Calculated properties

formula & space group & case & theory & remark & result \\
\hline
CsCl-type CoSc & - & - & HSE06 & doubtful: the moment doesn't fit the electron count, so bands are partly filled on this k-mesh & theoretical E$_{LUMO}$ − E$_{HOMO}$ 0.000 eV; highest spin moment of any atom 1.450 Bohr magnetons \\
Nb$_3$Al$_2$C (niobium aluminum carbide) & P4$_1$32 & Zn at the Al position, 6.25% Zn doping & HSE06 & - & theoretical E$_{LUMO}$ − E$_{HOMO}$ 0.000 eV \\
RbCl$_2$F & Cm & O at the F position, 1 out of 9 & r2SCAN0 & - & theoretical E$_{LUMO}$ − E$_{HOMO}$ 3.121 eV; cell spin magnetic moment 1 Bohr magnetons; highest spin moment of any atom 0.410 Bohr magnetons \\
Hg7ZnTe8 & Amm2 & Au substituting for Hg (site 2 of 4), 1 in 14 & HSE06 & - & theoretical E$_{LUMO}$ − E$_{HOMO}$ 0.000 eV \\
LiLa2FeO6 & R-3 & P substituting for Li, 1 in 4 & HSE06 & not the ground state & theoretical E$_{LUMO}$ − E$_{HOMO}$ 2.471 eV; cell spin magnetic moment 14 Bohr magnetons; highest spin moment of any atom 3.436 Bohr magnetons \\
HfPtSi (hafnium platinum silicide) & Pnma & Fe at the Si position, 1 out of 8 & N12-SX & - & theoretical E$_{LUMO}$ − E$_{HOMO}$ 0.000 eV; highest spin moment of any atom 2.166 Bohr magnetons \\
In$_8$PAs$_6$Sb & Cm & neutral antisite In on the As sublattice (site 3 of 6), supercell size: 32 atoms & rev-vdW-DF2 & - & theoretical E$_{LUMO}$ − E$_{HOMO}$ 0.000 eV \\
Cd$_2$Li$_2$PSb & R3m & neutral vacancy on the Li sublattice (4-fold site), supercell size: 24 atoms & r2SCAN+D4 & - & theoretical E$_{LUMO}$ − E$_{HOMO}$ 0.000 eV \\
Ga$_4$In$_4$SiP$_5$Sb$_2$ & Cm & dopants close together & WC & - & theoretical E$_{LUMO}$ − E$_{HOMO}$ 0.000 eV \\
Ag2O3 & Fdd2 & Se substituting for Ag, 12.5% Se & BLYP & - & theoretical E$_{LUMO}$ − E$_{HOMO}$ 0.000 eV \\
Zn$_4$SSe$_2$Te & Amm2 & neutral vacancy on the Zn sublattice (next to 2 Se and 2 Te), supercell size: 32 atoms & HSE06 & doubtful: the k-mesh, or the interpolation on it, may be too coarse & theoretical E$_{LUMO}$ − E$_{HOMO}$ 0.074 eV \\
Cd4Hg3S5Se2 & Cm & Sb substituting for Se (next to 3 Cd and 1 Hg), 1 in 6 & HSE06 & - & theoretical E$_{LUMO}$ − E$_{HOMO}$ 0.000 eV \\
Nb$_3$Te$_5$ (niobium telluride) & P1 & neutral vacancy on the Te sublattice (site 8 of 10), supercell size: 32 atoms & LDA & - & theoretical E$_{LUMO}$ − E$_{HOMO}$ 0.000 eV \\
stannite Cu2ZnGeS4 & I-42m & Cl substituting for S, 5% Cl & PBE0-1/3 & - & theoretical E$_{LUMO}$ − E$_{HOMO}$ 2.281 eV; cell spin magnetic moment 1 Bohr magnetons; highest spin moment of any atom 0.243 Bohr magnetons \\
Sn2BiSbSe5 & Cm & - & optB88-vdW & - & theoretical E$_{LUMO}$ − E$_{HOMO}$ 0.020 eV \\
SnGe$_7$Se$_7$Te & Pmm2 & neutral antisite Sn on the Ge sublattice (site 4 of 5), supercell size: 32 atoms & SOGGA & - & theoretical E$_{LUMO}$ − E$_{HOMO}$ 0.000 eV \\
wolframite-type gallium tantalate & - & Re at the Ta position, 1 out of 4 & r2SCANh & - & theoretical E$_{LUMO}$ − E$_{HOMO}$ 1.545 eV; cell spin magnetic moment 2 Bohr magnetons; highest spin moment of any atom 1.050 Bohr magnetons \\
K3Na3Bi2 & P3m1 & Rb substituting for K (next to 4 Bi, 1 K and 6 Na), 1 in 12 & GGA-PBEsol & - & theoretical E$_{LUMO}$ − E$_{HOMO}$ 0.000 eV \\
CdHg$_3$Te$_4$ (cadmium mercury telluride) & P$\bar{4}$m2 & In at the Hg position (site 2 of 2), 1 out of 12 & LDA & - & theoretical E$_{LUMO}$ − E$_{HOMO}$ 0.000 eV \\
TiPtSi (titanium platinum silicide) & Pnma & neutral interstitial C atom, supercell size: 24 atoms & HSE06 & - & theoretical E$_{LUMO}$ − E$_{HOMO}$ 0.000 eV \\
Ge$_3$Si & R3m & P at the Ge position (site 1 of 6), 1 out of 24 & GFN1-xTB (tight binding) & - & theoretical E$_{LUMO}$ − E$_{HOMO}$ 0.000 eV \\
CdSb$_2$ (cadmium antimonide) & I4$_1$22 & Pb at the Sb position, 1 out of 16 & HSE06 & - & theoretical E$_{LUMO}$ − E$_{HOMO}$ 0.000 eV \\